Simulation summary

the reaction Ru(PhEt)(chd)(g) + 16 N2O(g) → Ru(s) + C6H6(g) + 8 CO2(g) + 6 H2(g) + 16 N2(g), PhEt: ethylbenzene, chd: 1,3-cyclohexadiene by RPBE//rev-vdW-DF2 (remark: this method missed its lab check, putting depositions too far uphill) => ΔE_elec of reaction -37.81 eV, reaction Gibbs energy at 200 °C with all gaseous species at partial pressures of 1 bar -49.01 eV, reaction Gibbs energy at 300 °C with all gaseous species at partial pressures of 1 bar -50.96 eV, reaction Gibbs energy at 400 °C with all gaseous species at partial pressures of 1 bar -52.95 eV